First-principles data

reduced-density amorphous InGaZnO4 (ρ = 4.75 g cm⁻³), O atom (bonded to 1 In, 1 Ga and 1 Zn; 2.71 Å from the defect) at interstitial H (charge -1; as H on metal; nearest metals Ga at 1.6 Å, Ga at 2.0 Å, Ga at 2.8 Å, Zn at 3.3 Å and In at 3.4 Å); DFT-r2SCAN (remark: such values missed their lab check; a learned potential made the glass; usually not the lowest form at this charge); ¹⁷O quadrupole coupling constant (C_Q): 6.11 MHz; EFG tensor asymmetry: 0.45